Compound  Symmetry  Case  Theory  Remark  Result
CuFe4NiO8  C2/m  -  PBEsol+SOC  doubtful: the moment doesn't fit the electron count, so bands are partly filled on this k-mesh  largest spin moment on one atom 3.546 μB; largest orbital moment on one atom, in size 0.141 μB
Cs2WSBr5  I4mm  N_S center, 1 in 4  HSE06  doubtful: it includes the strain energy of another functional's geometry  substitution energy 0.4 eV
Cs3RbLi2Sb2  Pm  -  PBEsol  -  volume 41 Å³ per atom
Ca2IrPtSn4  Amm2  -  SevenNet-l3i5 (machine-learned potential)  -  shear modulus (Hill average) 14.18 GPa; Young's modulus (Hill average) 39.73 GPa; highest zone-centre vibration of the computed cell 146.4 cm⁻¹; Poisson's ratio (Hill average) 0.401; longitudinal speed of sound in a polycrystal 3.199 km/s; transverse speed of sound in a polycrystal 1.299 km/s